Simulation summary

* coincidence interface of tetragonal MoSi2(110) with two sheets of graphene, near-coincidence match of 4:13 surface cells, in-plane rotation 13.9°, misfit accommodated by straining graphene 2.1% and 1.8%: DFT (r2SCAN) (remark: this method missed its lab check; an idealized interface) W_ad 0.10 J/m2
* the rock-salt TiN(001) / bcc W(110) junction, listed from the bottom up, matched at 12:15 surface cells, strained by up to 1.7%, each crystal's close-packed rows turned from the last one's by 8°: DFT (r2SCAN) (remark: this method missed its lab check; an idealized interface) W_adh for TiN (bottom)/W (top) 2.36 J/m2
* B1-TaN(111)/fcc-Cu(111) interface with N-terminated TaN, bottom-up sequence, lattice matching 9:13 (surface cells), largest strain 1.2%, in-plane rotation of close-packed rows 14° per successive crystal: RPBE (remark: the same calculation in r2SCAN missed its lab check; an idealized interface) W_adh for TaN (bottom)/Cu (top) 0.25 J/m2
* the rock-salt TiN(001) / fcc Ir(111) junction, listed from the bottom up, matched at 11:16 surface cells, strained by up to 1.8%, each crystal's close-packed rows turned from the last one's by 4°: DFT (r2SCAN) (remark: this method missed its lab check; an idealized interface; a lower structure may exist) W_adh for TiN (bottom)/Ir (top) 2.17 J/m2
* MnP-type NiSi(010) / 4 atomic planes of bcc Ta(110) / MnP-type NiSi(010) junction, stack listed bottom to top, 3:11:3 surface unit cells, maximum strain 1.1%, twist between close-packed rows of successive crystals 7° then 7°: DFT (PBEsol) (remark: the same calculation in r2SCAN missed its lab check; an idealized interface; a lower structure may exist) Dupré work of adhesion W_A between Ta and the NiSi on top of it 4.36 J/m2
* the coincidence interface of Rh(111) with Ta-terminated WC-type TaN(0001), matched at 16:13 surface cells, rotated by 13.9°, TaN strained by 1.5% and 1.5%: RPBE (remark: the same calculation in r2SCAN missed its lab check; an idealized interface; its electronic or magnetic state is unsure) W_ad 5.00 J/m2
* CsCl-type NiAl(110) / Si-terminated fluorite NiSi2(111) junction, bottom-up sequence, lattice matching 12:11 (surface cells), largest strain 1.8%, in-plane rotation of close-packed rows 6° per successive crystal: DFT (PBEsol) (remark: the same calculation in r2SCAN missed its lab check; an idealized interface) work of adhesion between NiAl (bottom) and NiSi2 (top) 2.23 J/m2
* the bcc W(110) / L10 TiAl(101) junction, listed from the bottom up, matched at 12:6 surface cells, strained by up to 2.4%, close-packed rows parallel: DFT (r2SCAN) (remark: this method missed its lab check; an idealized interface) work of adhesion between the lower W and the upper TiAl 4.55 J/m2
* the coincidence interface of NiAl(110) with Si-terminated 3C-SiC(111), matched at 10:14 surface cells, rotated by 10.9°, SiC strained by 1.4% and -0.6%: DFT (PBEsol) (remark: the same calculation in r2SCAN missed its lab check; an idealized interface; its electronic or magnetic state is unsure) W_ad 3.41 J/m2, work of separation, with each side retaining its own interfacial atoms 3.41 J/m2
* bcc Mo(110) / Rh2Si-terminated MnP-type RhSi(101) junction, bottom-up sequence, lattice matching 8:2 (surface cells), largest strain 2.7%, in-plane rotation of close-packed rows 4° per successive crystal: DFT (r2SCAN) (remark: this method missed its lab check; an idealized interface) work of adhesion between the lower Mo and the upper RhSi 3.88 J/m2
* N-terminated rock-salt TiN(111) / C54 TiSi2(001) junction, stacking order from bottom to top, 7:3 coincidence of surface cells, maximum strain 2.3%, 18° twist between close-packed rows of successive crystals, axes chosen so that a < b < c: RPBE (remark: the same calculation in r2SCAN missed its lab check; an idealized interface; a lower structure may exist) work of adhesion between TiN (bottom) and TiSi2 (top) 2.05 J/m2
* interface between bcc W(110) and CsCl-structured RuAl(110), bottom-up sequence, lattice matching 11:6 (surface cells), largest strain 0.9%, in-plane rotation of close-packed rows 9° per successive crystal: RPBE (remark: the same calculation in r2SCAN missed its lab check; an idealized interface) work of adhesion between the lower W and the upper RuAl 4.14 J/m2
* the CsCl-type NiAl(110) / CsCl-type IrAl(110) junction, listed from the bottom up, strained by up to 2.3%, close-packed rows parallel: RPBE (remark: the same calculation in r2SCAN missed its lab check; an idealized interface) work of adhesion between NiAl (bottom) and IrAl (top) 3.12 J/m2
* hcp Ru(0001) / N-terminated rocksalt TiN(111) (3 atomic planes) / hcp Ru(0001), stack listed bottom to top, 9:7:9 surface unit cells, maximum strain 1.6%, twist between close-packed rows of successive crystals 19° then 19°: DFT (r2SCAN) (remark: this method missed its lab check; an idealized interface) work of adhesion per unit area of the upper Ru to the TiN 2.60 J/m2
* the fcc Rh(111) / Ir2Si-terminated MnP-type IrSi(101) junction, listed from the bottom up, matched at 12:3 surface cells, strained by up to 2.4%, close-packed rows parallel: RPBE (remark: the same calculation in r2SCAN missed its lab check; an idealized interface; a lower structure may exist) work of adhesion between the lower Rh and the upper IrSi 3.00 J/m2
* Ta-terminated rock-salt TaN(111) barrier layer of 7 atomic planes between fcc Al(111) leads, stacking sequence from the bottom, 16:13:16 surface-cell match, coherency strain at most 0.5%, relative azimuthal rotation of close-packed rows between neighbours 14° then 14°, untwinned leads of identical orientation: RPBE (remark: the same calculation in r2SCAN missed its lab check; an idealized interface; a lower structure may exist) work of adhesion per unit area of the upper Al to the TaN 3.11 J/m2
* the bcc W(110) / 7 atomic planes of bcc Mo(110) / bcc W(110) junction, listed from the bottom up, strained by up to 0.4%, close-packed rows parallel: RPBE (remark: the same calculation in r2SCAN missed its lab check; an idealized interface) work of adhesion between the Mo and the upper W 5.77 J/m2
* CsCl-type IrAl(110) / C11b WSi2(110) junction, bottom-up sequence, lattice matching 11:8 (surface cells), largest strain 1.9%, in-plane rotation of close-packed rows 13° per successive crystal: RPBE (remark: the same calculation in r2SCAN missed its lab check; an idealized interface) work of adhesion between IrAl (bottom) and WSi2 (top) 2.54 J/m2
* the hcp Re(0001) / fcc Rh(111) junction, listed from the bottom up, strained by up to 1.3%, close-packed rows parallel: DFT (PBEsol) (remark: the same calculation in r2SCAN missed its lab check; an idealized interface) W_adh, Rh on Re 6.06 J/m2
* coincidence interface of Al-terminated θ-CuAl2(001) with TiN(001), 1:4 lattice match, 0° rotation, strains of 0.3% and 0.3% in TiN: DFT (PBEsol) (remark: the same calculation in r2SCAN missed its lab check; an idealized interface) W_ad 1.88 J/m2, work of separation, with each side retaining its own interfacial atoms 1.88 J/m2
* coincidence interface of Ru(0001) with N-terminated wurtzite AlN(000-1), 4:3 lattice match, 30° rotation, strains of 0.5% and 0.5% in AlN: DFT (PBEsol) (remark: the same calculation in r2SCAN missed its lab check; an idealized interface) W_ad 3.98 J/m2
* fcc-Cu(111)/hcp-Ru(0001)/fcc-Cu(111) with a 2-atomic-layer Ru film, stacking sequence from the bottom, 13:12:13 surface-cell match, coherency strain at most 1.8%, relative azimuthal rotation of close-packed rows between neighbours 16° then 16°, untwinned leads of identical orientation: DFT (PBEsol) (remark: the same calculation in r2SCAN missed its lab check; an idealized interface) work of adhesion between the Ru and the upper Cu 3.57 J/m2
* rock-salt ZrN(001) / bcc Mo(110) junction, bottom-up sequence, lattice matching 4:6 (surface cells), largest strain 1.5%, in-plane rotation of close-packed rows 11° per successive crystal: DFT (r2SCAN) (remark: this method missed its lab check; an idealized interface) W_adh for ZrN (bottom)/Mo (top) 2.43 J/m2
* hcp Ru(0001) / 1 atomic plane of bcc Mo(110) / hcp Ru(0001) junction, stack listed bottom to top, 15:14:15 surface unit cells, maximum strain 1.8%, twist between close-packed rows of successive crystals 11° then 11°: DFT (PBEsol) (remark: the same calculation in r2SCAN missed its lab check; an idealized interface; a layer is distorted or partly rebuilt) work of adhesion between the Mo and the upper Ru 5.90 J/m2
* bcc Mo(110) / R-3m CaSi2(11-20) junction, bottom-up sequence, lattice matching 10:1 (surface cells), largest strain 1.4%, in-plane rotation of close-packed rows 1° per successive crystal: DFT (r2SCAN) (remark: this method missed its lab check; an idealized interface) work of adhesion between the lower Mo and the upper CaSi2 2.77 J/m2
* the Ta-terminated rock-salt TaN(111) / L12 Al3Sc(111) junction, listed from the bottom up, matched at 13:4 surface cells, strained by up to 1.6%, each crystal's close-packed rows turned from the last one's by 14°: RPBE (remark: the same calculation in r2SCAN missed its lab check; an idealized interface) work of adhesion between TaN (bottom) and Al3Sc (top) 3.03 J/m2
* fcc Ir(111) / one sheet of graphene / fcc Ir(111) junction, listed from the bottom up, matched at 13:16:13 surface cells, strained by up to 0.2%, each crystal's close-packed rows turned from the last one's by 14° then 14°, the two leads aligned, taking the sheet's zigzag rows: r2SCAN+rVV10 (remark: the same calculation in r2SCAN missed its lab check; an idealized interface; a layer is distorted or partly rebuilt; a lower structure may exist) work of adhesion (between the graphene and the upper Ir) 1.11 J/m²
* Mo(110) under a methylated silica monolayer that faces it with 2 methyl groups and 2 hydroxyl groups per Si8O12 cell, low-k model surface: RPA (remark: not checked against measurements; an idealized interface; sensitive to the k-points) W_ad 0.126 J/m2
* the coincidence interface of tetragonal MoSi2(110) with N-terminated wurtzite AlN(000-1), matched at 4:9 surface cells, rotated by 0.1°, AlN strained by -2.8% and -3.1%: RPBE (remark: the same calculation in r2SCAN missed its lab check; an idealized interface; a lower structure may exist) W_ad 3.42 J/m2, work of separation, with each side retaining its own interfacial atoms 4.32 J/m2
* coincidence interface of Si-terminated CoSi2(111) with bcc Ta(110), heterointerface cell of 5:8 surface cells at 24.7°, Ta lattice strained to fit by 0.5% and -1.5%: DFT (r2SCAN) (remark: this method missed its lab check; an idealized interface) W_ad 3.91 J/m2
* the fcc Cu(111) / δ-Ni2Si(010) junction, listed from the bottom up, matched at 20:3 surface cells, strained by up to 2.3%, each crystal's close-packed rows turned from the last one's by 1°: DFT (r2SCAN) (remark: this method missed its lab check; an idealized interface) work of adhesion between the lower Cu and the upper Ni2Si 3.07 J/m2
* coincidence interface of CoAl(110) with Si-terminated 3C-SiC(111), 8:11 lattice match, 12.4° rotation, strains of 3.1% and -3.3% in SiC: r2SCAN+rVV10 (remark: the same calculation in r2SCAN missed its lab check; an idealized interface; the interface was relaxed in a higher electronic state; its electronic or magnetic state is unsure) W_ad 3.80 J/m2